{"compound": "Cl-covered Ge(111)", "system": "reaction PH3(g) + Cl* → PH2* + HCl(g) (exchange with a surface group; the two bonds swap partners) at a surface Ge atom, surface cell area 1.25 nm²", "method": "HSE06-D3(BJ)//r2SCAN+rVV10 with a ωB97M-V cluster correction", "remark": "not checked against measurements; a higher saddle may lie on the way; the saddle covers only a later part of the step", "forward reaction barrier from the adsorbed state [eV]": 1.60, "transition-state energy relative to the separated reactants [eV]": 1.45, "energy barrier of the reverse surface reaction, from adsorbed products [eV]": 1.51, "maximum uphill energy along the full pathway through desorption, from any state to any later one [eV]": 1.60}
{"compound": "otherwise H-terminated Si(001)-(2×1)", "system": "reaction CH2CH(CH3)2* → H* + CH2C(CH3)2(g) (β-hydride elimination; the group's β H atom goes to the Si atom that bore the alkyl) at the two atoms of one dimer (Si-CH2CH(CH3)2 and Si-H), 2.36 nm² surface cell", "method": "r2SCAN+rVV10", "remark": "not checked against measurements", "activation energy [eV]": 2.89, "reverse energy barrier from the product state before desorption [eV]": 1.60}
{"compound": "amorphous Al2O3 with 7.2 OH per nm²", "system": "reaction C2H2N3* + H2 → triazole + H* at a full inhibitor layer of 1,2,4-triazole (bound by triazole + OH* → C2H2N3* + H2O; 2.7 per nm²), 1.11 nm² cell", "method": "ωB97M-V//r2SCAN+rVV10", "remark": "r2SCAN+rVV10 missed its lab check on layers' densities and losses; one patch of a glass that a learned potential made; the slab has a lower form", "transition-state energy relative to the adsorbed state [eV]": 2.88, "transition-state energy relative to the separated reactants [eV]": 2.79, "reaction energy to the adsorbed products, relative to the separated reactants [eV]": 1.94, "overall reaction energy, separated reactants to separated products [eV]": 2.83, "desorption energy of the gaseous by-product [eV]": 0.89}
{"compound": "SiOCH, modeled as methylated amorphous SiO2 with 2.8 Si-CH3 and 1.4 OH per nm²", "system": "reaction O-H* + HfCp2Cl2 → O-Hf(C5H5)2Cl* + HCl (HfCp2Cl2 = dichlorobis(cyclopentadienyl)hafnium), 1.45 nm² surface unit cell", "method": "ωB97M-V//r2SCAN+rVV10", "remark": "r2SCAN+rVV10 missed its lab check on barriers; one patch of a glass that a learned potential made; the slab may have a lower form", "transition-state energy relative to the adsorbed state [eV]": 0.68, "transition-state energy relative to the separated reactants [eV]": -0.29}
{"compound": "aminated (001) surface of monoclinic HfO2 with bridging NH2 and OH densities of 3.8 and 3.8 nm⁻², respectively", "system": "reaction SiMe3(NMe2) → SiMe3* + NMe2* (SiMe3(NMe2) = (dimethylamino)trimethylsilane), 1.06 nm² surface unit cell", "method": "HSE06-D3(BJ)//r2SCAN+rVV10", "remark": "r2SCAN+rVV10 missed its lab check on barriers; the slab has a lower form", "transition-state energy relative to the adsorbed state [eV]": 1.02, "transition-state energy relative to the separated reactants [eV]": 0.16}
{"compound": "hydroxylated bixbyite In2O3(111) with 3.4 bridging OH/nm²", "system": "reaction O-H* + In(acac)3 → O-In(acac)2* + Hacac (first ligand exchange), surface cell area 1.78 nm²", "method": "rev-vdW-DF2//r2SCAN+rVV10", "remark": "r2SCAN+rVV10 missed its lab check on barriers; crowded by its periodic images", "forward reaction barrier from the adsorbed state [eV]": 0.47, "transition-state energy relative to the separated reactants [eV]": -1.01, "energy barrier of the reverse surface reaction, from adsorbed products [eV]": 0.27}
{"compound": "HfSiO4 glass", "system": "reaction Hf-O + NH3 → Hf-NH2 + H-O of one molecule with one Hf-O bond, attack at Hf 6-fold coordinated by O, leaving O 2-fold coordinated by Hf with a 107° bond angle, one 1.97 Å bond chosen for low TS and product energies", "method": "r2SCAN+rVV10", "remark": "barely checked against measurements; a learned potential made the glass; other bonds change too; probably about 0.2 eV too low, to judge by coupled cluster on molecules; the search is unsure in glasses with a metal; includes the molecule's move from another atom, where it may react more easily; the attacked bond doesn't fully break", "activation barrier ΔE‡ referenced to the molecule's most stable precursor state at the bond [eV]": 1.79}
{"compound": "clean Cu(111)", "system": "reaction C4H10O3P* → C4H10O2P* + O* at a full inhibitor layer of butylphosphonic acid (bound by BuPO3H2 → PC4H10O3* + ½ H2; 5.4 per nm²), 1.48 nm² surface unit cell", "method": "r2SCAN+rVV10", "remark": "this method missed its lab check on layers' densities and losses; other bonds change too", "activation barrier [eV]": 2.35}
{"compound": "bare W(110)", "system": "reaction SiMe3Cl → SiC3H9* + Cl* (SiMe3Cl = chlorotrimethylsilane), 1.13 nm² cell", "method": "rev-vdW-DF2//r2SCAN+rVV10", "remark": "r2SCAN+rVV10 missed its lab check on barriers", "transition-state energy relative to the adsorbed state [eV]": 0.49, "transition-state energy relative to the separated reactants [eV]": -0.17}
{"compound": "(0001) surface of 4H-SiC with H adsorbed on the remaining sites", "system": "reaction SiH3* + H* → SiH2* + H2(g) (elimination from an adsorbed fragment; the group's H leaves with the other site's H, and its Si atom bonds to that site) at two neighbouring top atoms (Si-SiH3 and Si-H), 0.98 nm² surface cell", "method": "rev-vdW-DF2//r2SCAN+rVV10", "remark": "not checked against measurements", "activation energy [eV]": 2.91, "reverse energy barrier from the product state before desorption [eV]": 1.61}
{"compound": "H-covered GaN(0001)-(2×2) surface with N adatoms", "system": "reaction CH3(g) + H* → CH4(g) (abstraction by a radical) at a surface N adatom, surface cell area 1.05 nm²", "method": "HSE06-D3(BJ)//r2SCAN+rVV10", "remark": "r2SCAN+rVV10 missed its lab check on barriers; a higher saddle may lie on the way; an electron probably moves on adsorption; the barrier may be largely the molecule's release from another site; the surface has already gained unpaired spins", "forward reaction barrier from the adsorbed state [eV]": 1.43}
{"compound": "amorphous Si3N4 film surface with NH2 and NH site densities of 4.3 and 4.3 nm⁻², respectively", "system": "reaction N-H* + IiPr → N* and (IiPr·H)* (IiPr = 1,3-diisopropylimidazol-2-ylidene), 2.33 nm² surface unit cell", "method": "HSE06-D3(BJ)//r2SCAN+rVV10", "remark": "r2SCAN+rVV10 missed its lab check on barriers; its edge-sharing tetrahedra may be unusually reactive; one patch of a glass that a learned potential made; the slab has a lower form", "transition-state energy relative to the adsorbed state [eV]": 0.53, "transition-state energy relative to the separated reactants [eV]": -0.68}
{"compound": "OH-terminated β-Ga2O3(010) with 5.8 terminal OH/nm² plus 5.8 bridging OH/nm²", "system": "reaction O-GaMe2* + H2O → O-GaMe(OH)* + CH4 (co-reactant's ligand exchange; following O-H* + GaMe3 → O-GaMe2* + CH4; the grafted Ga is bonded to one O and one OH of the surface), surface cell area 1.37 nm²", "method": "ωB97M-V//r2SCAN+rVV10", "remark": "r2SCAN+rVV10 missed its lab check on barriers", "forward reaction barrier from the adsorbed state [eV]": 1.02, "transition-state energy relative to the separated reactants [eV]": 0.17, "energy barrier of the reverse surface reaction, from adsorbed products [eV]": 1.30}
{"compound": "clean Mo(110)", "system": "reaction HBpin → C6H12BO2* + H* (by C-H scission; HBpin = pinacolborane), 1.12 nm² surface unit cell", "method": "rev-vdW-DF2//r2SCAN+rVV10", "remark": "r2SCAN+rVV10 missed its lab check on barriers", "transition-state energy relative to the adsorbed state [eV]": 0.67, "transition-state energy relative to the separated reactants [eV]": -1.13}
{"compound": "InF3(01-12) facet", "system": "ligand transfer F* + GeCl4 → Cl* + GeFCl3, which hands Cl to a top In atom (originally bonded to 6 F), surface unit cell of 1.17 nm²", "method": "r2SCAN+rVV10", "remark": "this method missed its lab check on barriers", "intrinsic barrier from the adsorbed state [eV]": 0.33, "transition-state energy relative to the separated reactants [eV]": -0.26, "transition-state energy relative to the adsorbed products [eV]": 0.34, "effective activation energy Ea,eff (largest uphill climb from any state to a later one, desorption included) [eV]": 0.36}
{"compound": "clean Si(001)-2×1, with one Sn atom just under the site", "system": "reaction GeH4(g) → GeH3* + H* (dissociative adsorption) at the two atoms of one dimer (bare Si and bare Si), 2.36 nm² cell", "method": "rev-vdW-DF2//r2SCAN+rVV10", "remark": "r2SCAN+rVV10 missed its lab check on barriers", "forward reaction barrier from the adsorbed state [eV]": 0.34, "transition-state energy relative to the separated reactants [eV]": -0.02, "backward reaction barrier [eV]": 2.12}
{"compound": "model native oxide of Cu: Cu2O(100), bridging OH coverage 5.6 per nm²", "system": "reaction Ru(acac)2(CO)2 → Ru(acac)(CO)2* + acac* (Ru(acac)2(CO)2 = bis(acetylacetonato)dicarbonylruthenium), 1.43 nm² surface unit cell", "method": "rev-vdW-DF2//r2SCAN+rVV10", "remark": "r2SCAN+rVV10 missed its lab check on barriers; a lower path may exist", "transition-state energy relative to the adsorbed state [eV]": 1.23, "transition-state energy relative to the separated reactants [eV]": 0.38}
{"compound": "wurtzite-type CoO(0001) surface with a bridging OH coverage of 5.7 nm⁻² (model of the native oxide of Co)", "system": "reaction O-H* + Hf(OiPr)4 → O-Hf(OiPr)3* + iPrOH (Hf(OiPr)4 = tetraisopropoxohafnium), 1.40 nm² surface unit cell", "method": "rev-vdW-DF2//r2SCAN+rVV10", "remark": "r2SCAN+rVV10 missed its lab check on barriers; includes a rearrangement of the surface; this method nearly closes the oxide's gap", "transition-state energy relative to the adsorbed state [eV]": 0.44}
{"compound": "hydroxylated (001) surface of monoclinic ZrO2, bearing 7.5 bridging OH groups per square nanometre", "system": "reaction O-H* + Zr(NEtMe)4 → O-Zr(NEtMe)3* + HNEtMe (first ligand exchange), surface cell area 1.07 nm²", "method": "r2SCAN+rVV10", "remark": "this method missed its lab check on barriers; crowded by its periodic images", "forward reaction barrier from the adsorbed state [eV]": 0.04, "transition-state energy relative to the separated reactants [eV]": -2.30, "energy barrier of the reverse surface reaction, from adsorbed products [eV]": 0.28}
{"compound": "Si0.5Ge0.5(100)-(2×1) with one F per dimer atom", "system": "etch step (*Si)SiF3 + F(g) → *Si• + SiF4(g) (F• breaking the last Si-Si back bond; once the site has reacted with 2 F2), site where one silicon atom initially binds three fluorine atoms at 1.56, 1.59 and 1.60 Å and a second silicon at 2.34 Å, in-plane cell area 1.22 nm²", "method": "r2SCAN+rVV10", "remark": "this method missed its lab check on barriers; no saddle was found; one random arrangement of the alloy; semilocal DFT tends to lower or remove radicals' barriers", "barrier height measured from the initial state of the reaction path [eV]": 0.00}
{"compound": "H-terminated Si(001)-(2×1) apart from the reaction site, with one As atom in the nearest equivalent top-layer site not bonded to the reaction site", "system": "reaction SiH2Cl2(g) → SiH2Cl* + Cl* (dissociative adsorption) at the two atoms of one dimer (bare Si and bare Si), no As–H bond, A = 2.36 nm²", "method": "r2SCAN+rVV10", "remark": "this method missed its lab check on barriers", "forward reaction barrier from the adsorbed state [eV]": 0.06, "transition-state energy relative to the separated reactants [eV]": -0.36, "backward reaction barrier [eV]": 2.07, "overall activation energy, largest rise from any state to a later one [eV]": 0.06}
{"compound": "hydroxylated rutile SnO2(110) with 4.7 terminal OH and 4.7 bridging OH per nm²", "system": "reaction O-H* + SiMe3(NMe2) → O-SiMe3* + HNMe2 (first ligand exchange), surface cell area 1.29 nm²", "method": "RPBE//r2SCAN+rVV10", "remark": "r2SCAN+rVV10 missed its lab check on barriers; a barrierless path may exist; a higher saddle may lie on the way; a lower path may exist; sensitive to the slab's thickness; the saddle covers only a later part of the step", "forward barrier from the beginning of the reaction path [eV]": 1.06, "transition-state energy relative to the separated reactants [eV]": 1.30, "energy barrier of the reverse surface reaction, from adsorbed products [eV]": 1.18, "maximum uphill energy along the full pathway through desorption, from any state to any later one [eV]": 1.30}